Simulation summary

formula, space group, method, modulus of rigidity (Hill average) [GPa], Hill-averaged Young's modulus [GPa], elastic stiffness constant C11 [GPa], elastic stiffness constant C12 [GPa], elastic stiffness constant C13 [GPa], elastic stiffness constant C33 [GPa]
TiTaMo2, "P4mm, tetragonal", MACE-MPA-0 (machine-learned potential), 65.62, 178.2, 376.1, 137.9, 142.4, 291.4
BeZrSi, "P63/mmc, hexagonal", PBEsol, 122.6, 287.6, 314.9, 68.54, 80.97, 237.0